{"compound": "Ir substituted for a single top-layer Ti atom at the Si/Ti-terminated (131) face of C54-structured TiSi2", "system": "a < b < c setting", "method": "rev-vdW-DF2", "remark": "this method missed its lab check on pure metals", "substitution energy E_sub (Ir on the Ti site, elemental solid reference states) [eV]": -0.68, "seg. energy (ref. like site at depth 4.6 Å, negative favors this site) [eV]": -1.21}
{"compound": "Ge in place of one Si atom in the top plane of the Si/Ti-terminated Ti5Si3(0001) surface", "method": "BEEF-vdW on rescaled rev-vdW-DF2 geometries", "remark": "the same calculation in rev-vdW-DF2 missed its lab check on pure metals", "substitution energy E_sub (Ge on the Si site, elemental solid reference states) [eV]": -0.17}